First-principles data

formula	symmetry	case	method	remark	calculated bandgap energy [eV]	measured
monoclinic Ge5O12Si	Cm, no. 8	-	DFT-HSE06	-	5.51	-
IrNi3Se8	P-3m1	sheet, 2 layers	HSE06+D3(BJ)	-	0.00	-
PbGe2F6	C2/m	(010) surface, 10.4 Å film	DFT-r2SCAN	-	4.07	-
tetragonal Br4InK3	I4/mmm, no. 139	-	r2SCAN-L	-	2.63	-
tetragonal Li3NbO4	I4/mmm, no. 139	-	DFT-r2SCAN	-	1.66	-
IrSiZr	-	(100) film, ≈13-Å-thick layer	DFT-HSE06	-	0.00	-
Au3Sn2Bi2	C2/m	-	HISS	-	0.00	-
CoPSe	P213	(001) surface, 13.8 Å film	HSEsol	-	1.09	-
trigonal Cd2P2Ra	P-3m1, no. 164	(11-20)-oriented surface, d_slab = 8.8 Å	r2SCAN+SOC	-	0.94	-
rhombohedral Pt3Rh	R-3m, no. 166	-	DFT-r2SCAN	-	0.00	-
thortveitite-type As2Ca2O7	-	(110)-oriented surface, d_slab = 5.5 Å	HISS	doubtful: the cells may differ in a second way, such as a distortion that only some of them made, so their differences needn't come from the stated change	6.48	-
rhombohedral Al4O12TiZr2	R-3, no. 148	-	DFT-HSE06	-	4.73	-
monoclinic AsB4P2Sb	Cm, no. 8	-	DFT-HSE06	-	1.31	-
triclinic Cl2I4NbRb	P-1, no. 2	-	sX-LDA	-	0.98	-
rhombohedral Ni3Sn2	R-3m, no. 166	(10-11)-oriented surface, d_slab = 13.2 Å	r2SCAN+rVV10	-	0.00	-
rhombohedral ordered In0.5Al0.5Te	R3m, no. 160	(11-20)-oriented surface, d_slab = 6.1 Å	DFT-PBEsol	-	0.42	-
Ta2AuAl	P4/mmm	(110) surface, 6.0 Å film	DFT-r2SCAN	-	0.00	-
monoclinic C2MoTa	P2, no. 3	-	DFT-HSE06	-	0.00	-
tetragonal Pd8Ta	I4/mmm, no. 139	(100)-oriented surface, d_slab = 8.2 Å	BLYP	-	0.00	-
tetragonal PdZn3	I4/mmm, no. 139	(100)-oriented surface, d_slab = 5.5 Å	DFT-HSE06	-	0.00	-
orthorhombic AuScY2	Imm2, no. 44	-	SCAN+rVV10	-	0.00	-
orthorhombic Cd4HgS3Se2	Imm2, no. 44	-	GW (G0W0 from r2SCAN)	-	1.37	-
orthorhombic Ca2MnO4	Pbam, no. 55	(010)-oriented surface, d_slab = 9.2 Å	DFT-HSE06	-	2.88	-
Al2Pd	-	(110) film, t ≈ 15 Å, outermost Al atoms replaced with Si	DFT-HSE06	-	0.00	-
tetragonal LaNiP2Rh	P4/nmm, no. 129	(100)-oriented surface, d_slab = 12.2 Å	HISS	-	0.00	-
Ta2WMn	Pmma	-	HISS+SOC	-	0.00	-
trigonal SeTaTe	P3m1, no. 156	sheet, 2-layer	HISS	-	0.00	-
rhombohedral SeZn	R3m, no. 160	(11-20)-oriented surface, d_slab = 9.9 Å	mBEEF	-	2.52	bulk SeZn (F-43m): band gap 2.8 eV (bulk)
W2Te3S	Cm	-	DFT-HSE06	-	1.14	-
orthorhombic In2MgPdPt2Zr3	Amm2, no. 38	(010)-oriented surface, d_slab = 19.6 Å	DFT-HSE06	-	0.00	-
orthorhombic Nb5OSe	Cmmm, no. 65	-	rVV10	-	0.00	-
tetragonal AgAl5Co4	P4/mmm, no. 123	(110)-oriented surface, d_slab = 8.0 Å	DFT-HSE06	-	0.00	-